{"formula": "MoPdGa", "sg": "P-6m2", "xc": "r2SCAN meta-GGA", "crystal density [g/cc]": 10.08, "average nearest-neighbor distance ⟨dNN⟩ [Å]": 2.587, "cell parameter a [Å]": 4.326, "c [Å]": 2.766, "average of the 14 shortest interatomic distances from the Mo site [Å]": 2.842}
{"formula": "CaHgIn2F10", "sg": "P-1", "xc": "GGA-PBEsol", "crystal density [g/cc]": 4.867, "average nearest-neighbor distance ⟨dNN⟩ [Å]": 2.081, "cell parameter a [Å]": 5.414, "length of lattice vector b [Å]": 5.868, "c [Å]": 8.006, "average of the 6 shortest interatomic distances from the Ca site [Å]": 2.240}
{"formula": "Ag2Pd2Al3", "sg": "Imm2", "xc": "r2SCAN meta-GGA", "crystal density [g/cc]": 7.824, "average nearest-neighbor distance ⟨dNN⟩ [Å]": 2.619, "cell parameter a [Å]": 3.124, "length of lattice vector b [Å]": 3.443, "c [Å]": 20.11, "mean separation ⟨d⟩ between silver and its 12 closest neighbors [Å]": 2.856}
{"formula": "ZnMg3S3Se", "sg": "R3m", "xc": "r2SCAN meta-GGA", "crystal density [g/cc]": 2.864, "average nearest-neighbor distance ⟨dNN⟩ [Å]": 2.423, "cell parameter a [Å]": 3.999, "c [Å]": 39.38, "average of the 4 shortest interatomic distances from the Zn site [Å]": 2.395}
{"formula": "copper", "case": "+1% strain applied along the [110] axis", "xc": "r2SCAN meta-GGA", "crystal density [g/cc]": 9.191, "average nearest-neighbor distance ⟨dNN⟩ [Å]": 2.527, "minimum first-shell distance around Cu [Å]": 2.527, "maximum distance from Cu to its first-shell neighbors [Å]": 2.555, "strain averaged over the two transverse directions [%]": -0.339, "expt.": "unstrained Cu (fcc, Fm-3m): density = 8.9 g/cm³"}
{"formula": "AlSBr", "sg": "C2/m", "xc": "r²SCAN+D3(BJ)", "crystal density [g/cc]": 2.964, "average nearest-neighbor distance ⟨dNN⟩ [Å]": 2.261, "cell parameter a [Å]": 14.00, "length of lattice vector b [Å]": 3.689, "c [Å]": 6.666, "β (conventional cell) [deg]": 115.2}
{"formula": "NiPtAs4", "sg": "P21/c", "xc": "r2SCAN meta-GGA", "crystal density [g/cc]": 8.998, "average nearest-neighbor distance ⟨dNN⟩ [Å]": 2.413, "cell parameter a [Å]": 5.884, "length of lattice vector b [Å]": 5.890, "c [Å]": 5.894, "β (conventional cell) [deg]": 90.06}
{"formula": "Li2HfBr6", "sg": "R-3", "xc": "r2SCAN meta-GGA", "crystal density [g/cc]": 4.420, "average nearest-neighbor distance ⟨dNN⟩ [Å]": 2.646, "cell parameter a [Å]": 6.711, "c [Å]": 19.41, "mean separation ⟨d⟩ between lithium and its 3 closest neighbors [Å]": 2.738}
{"formula": "SrCa3N2F2", "sg": "R-3m", "xc": "r2SCAN meta-GGA", "crystal density [g/cc]": 3.481, "average nearest-neighbor distance ⟨dNN⟩ [Å]": 2.462, "cell parameter a [Å]": 7.200, "c [Å]": 17.46, "mean separation ⟨d⟩ between strontium and its 6 closest neighbors [Å]": 2.537, "mean separation ⟨d⟩ between calcium and its 6 closest neighbors [Å]": 2.545}
{"formula": "HfNiCu", "sg": "I4mm", "xc": "r2SCAN meta-GGA", "crystal density [g/cc]": 11.59, "average nearest-neighbor distance ⟨dNN⟩ [Å]": 2.635, "cell parameter a [Å]": 3.261, "c [Å]": 8.104, "average of the 10 shortest interatomic distances from the Hf site [Å]": 2.682}
{"formula": "NbWS4", "sg": "P2/m", "xc": "r²SCAN+D3(BJ)", "crystal density [g/cc]": 6.072, "average nearest-neighbor distance ⟨dNN⟩ [Å]": 2.430, "mean separation ⟨d⟩ between niobium and its 6 closest neighbors [Å]": 2.462, "mean separation ⟨d⟩ between tungsten and its 6 closest neighbors [Å]": 2.423}
{"formula": "TiRu2", "sg": "P-6m2", "xc": "GGA-PBEsol", "crystal density [g/cc]": 9.836, "average nearest-neighbor distance ⟨dNN⟩ [Å]": 2.615, "cell parameter a [Å]": 2.762, "c [Å]": 12.78, "average of the 12 shortest interatomic distances from the Ti site [Å]": 2.724}
{"formula": "CdZn2Se3", "sg": "P31m", "xc": "r2SCAN meta-GGA", "crystal density [g/cc]": 5.386, "average nearest-neighbor distance ⟨dNN⟩ [Å]": 2.481, "cell parameter a [Å]": 7.114, "c [Å]": 6.755, "average of the 4 shortest interatomic distances from the Se site [Å]": 2.524}
{"formula": "Sn5S2Se2Te", "sg": "R3m", "xc": "GGA-PBEsol", "crystal density [g/cc]": 6.007, "average nearest-neighbor distance ⟨dNN⟩ [Å]": 2.939, "cell parameter a [Å]": 4.200, "c [Å]": 51.20, "average of the 6 shortest interatomic distances from the Sn site [Å]": 2.967}
{"formula": "Sc2C3N6", "sg": "C2/m", "xc": "r2SCAN meta-GGA", "crystal density [g/cc]": 2.885, "average nearest-neighbor distance ⟨dNN⟩ [Å]": 1.398, "cell parameter a [Å]": 13.64, "length of lattice vector b [Å]": 3.512, "c [Å]": 5.072, "β (conventional cell) [deg]": 95.80}
{"formula": "Ga2Si2O7", "sg": "C2/m", "xc": "HSE06 hybrid DFT", "crystal density [g/cc]": 4.463, "average nearest-neighbor distance ⟨dNN⟩ [Å]": 1.673, "cell parameter a [Å]": 6.269, "length of lattice vector b [Å]": 8.092, "c [Å]": 4.672, "β (conventional cell) [deg]": 105.0}
{"formula": "Ti2WAl3", "sg": "Cmmm", "xc": "r2SCAN meta-GGA", "crystal density [g/cc]": 6.388, "average nearest-neighbor distance ⟨dNN⟩ [Å]": 2.708, "cell parameter a [Å]": 4.047, "length of lattice vector b [Å]": 11.07, "c [Å]": 4.185, "average of the 12 shortest interatomic distances from the W site [Å]": 2.793}
{"formula": "Co4AlIn2Ge", "sg": "Pmmm", "xc": "r2SCAN meta-GGA", "crystal density [g/cc]": 8.739, "average nearest-neighbor distance ⟨dNN⟩ [Å]": 2.539, "cell parameter a [Å]": 3.012, "length of lattice vector b [Å]": 4.220, "c [Å]": 8.448, "mean separation ⟨d⟩ between aluminum and its 14 closest neighbors [Å]": 2.790}
{"formula": "Mg2SnSiP4", "sg": "I-4", "xc": "r2SCAN meta-GGA", "crystal density [g/cc]": 2.895, "average nearest-neighbor distance ⟨dNN⟩ [Å]": 2.361, "cell parameter a [Å]": 5.800, "c [Å]": 10.89, "average of the 4 shortest interatomic distances from the Mg site [Å]": 2.547}
{"formula": "HfCuGa2", "sg": "P4/mmm", "xc": "r2SCAN meta-GGA", "crystal density [g/cc]": 10.14, "average nearest-neighbor distance ⟨dNN⟩ [Å]": 2.797, "cell parameter a [Å]": 3.993, "c [Å]": 3.919, "average of the 12 shortest interatomic distances from the Hf site [Å]": 2.806}
{"formula": "Cu2Ag2In", "sg": "Cm", "xc": "r2SCAN meta-GGA", "crystal density [g/cc]": 9.644, "average nearest-neighbor distance ⟨dNN⟩ [Å]": 2.653, "cell parameter a [Å]": 8.245, "length of lattice vector b [Å]": 4.234, "c [Å]": 5.709, "β (conventional cell) [deg]": 127.7}
{"formula": "Ag2RbPS4", "sg": "I-42m", "xc": "r2SCAN meta-GGA", "crystal density [g/cc]": 4.095, "average nearest-neighbor distance ⟨dNN⟩ [Å]": 2.346, "cell parameter a [Å]": 6.674, "c [Å]": 8.383, "average of the 4 shortest interatomic distances from the Ag site [Å]": 2.622}
{"formula": "Al4CSO3", "sg": "Cmc21", "xc": "HSE06 hybrid DFT", "crystal density [g/cc]": 2.740, "average nearest-neighbor distance ⟨dNN⟩ [Å]": 1.873, "cell parameter a [Å]": 5.840, "length of lattice vector b [Å]": 9.016, "c [Å]": 9.209, "mean separation ⟨d⟩ between oxygen and its 3 closest neighbors [Å]": 1.816}
{"formula": "RbCsAg2Au2P2", "sg": "C2", "xc": "r2SCAN meta-GGA", "crystal density [g/cc]": 5.739, "average nearest-neighbor distance ⟨dNN⟩ [Å]": 2.691, "cell parameter a [Å]": 8.427, "length of lattice vector b [Å]": 8.297, "c [Å]": 8.288, "β (conventional cell) [deg]": 117.3}